With r²SCAN, we obtain for hexagonal HfNi<sub>2</sub>Sb in P6<sub>3</sub>/mmc an E<sub>form</sub> of -0.3 eV per atom. Calculations on tetragonal TaSc<sub>4</sub>N<sub>5</sub> in I4/m with HSE yield a computed E<sub>gap</sub> of 0.0 eV. With r²SCAN, we obtain for orthorhombic Zn<sub>2</sub>Ir<sub>2</sub>B in Cmcm a formation energy E<sub>f</sub> of the most favorable swap defect between two different elements of 1.43 eV. With r²SCAN, we obtain for NiCdIn4 in I4/mcm a volume per atom of 21 Å³/atom. Calculations on cubic Fe<sub>64</sub>MnSi<sub>63</sub> in Pm-3m (no spin) with r²SCAN yield a volume per atom of 10 Å³/atom. Calculations on tetragonal CoLaGeN in P4/nmm with r²SCAN yield a rigidity modulus of 73 GPa and a Young's modulus of 187 GPa. Calculations on orthorhombic In<sub>2</sub>PbS<sub>4</sub> in Pnma with r²SCAN+rVV10 yield a computed E<sub>gap</sub> of 1.8 eV. With r²SCAN0, we obtain for triclinic Hf<sub>7</sub>MnO<sub>16</sub> in P1 a volume per atom of 11 Å³/atom. Calculations on ilmenite-type MgSnO3 in R-3 with HSE yield an electron Fermi-surface complexity factor calculated with the HSE06 hybrid functional of 1, a HSE06 conduction-band effective mass in the light-mass direction of 0.32 m_e, a m<sub>e</sub>* (HSE06, heaviest direction) of 0.34 m_e, an assured n-type complexity factor calculated with the HSE06 hybrid functional of 1, an assured electron density-of-states effective mass (HSE06) of 0.32 m_e and a smallest HSE06 direct gap between the first and second conduction bands near the band edge (up to 5 eV) of 3.38 eV. With r²SCAN, we obtain for the (310) surface of Cu3Ir4O12 in Im-3 a surface energy σ of 1.3 J/m2. Calculations on orthorhombic Co<sub>2</sub>VB<sub>4</sub> in Immm with r²SCAN yield an E<sub>form</sub> of -0.5 eV per atom. With r²SCAN, we obtain for the (100) surface of TaNbTc2 in Fm-3m a workfunction of 3.2 eV.